First-principles data

Task: estimate the r²SCAN+rVV10//rev-vdW-DF2 result for the surface reaction CHCHCC(O)CH2CH2CC_ads → CCHCC(O)CH2CH2CC_ads + H_ads on single-crystal Ir(100) (remark: not checked against measurements).
Answer: ΔE of reaction with adsorbates at infinite separation 0.44 eV

Task: estimate the rev-vdW-DF2 result for the reaction RuH(PF3)* → Ru(PF3)* + H* on Al/Ru-terminated RuAl(110) (remark: this method puts whole depositions too far uphill; a ligand is bound by another atom than usual).
Answer: ΔE of reaction with adsorbates at infinite separation 0.29 eV

Q: What does r²SCAN+rVV10//rev-vdW-DF2 give for Cl–H bond cleavage in HCl* on Al-terminated D0₂₃-ZrAl$_{3}$(110) (remark: not checked against measurements)?
A: The ΔE of reaction with adsorbates at infinite separation is -1.98 eV.

Task: estimate the r²SCAN+rVV10//rev-vdW-DF2 result for the reaction SiCH3* → CH3* + Si* on Si-terminated NiSi2(111) precovered with 5.2 CH3 per nm² (1.15 nm² cell) (remark: not checked against measurements).
Answer: ΔE of reaction with adsorbates at infinite separation -0.13 eV